Simulation summary

| compound | symmetry | functional | remark | mixing energy relative to AuCl and AuBr in the I41/amd structure [meV per atom] |
|---|---|---|---|---|
| ordered AuBr0.25Cl0.75 | Imm2, #44 | r2SCAN+D3(BJ) | doubtful: it includes the strain energy of another functional's geometry | -0.206 |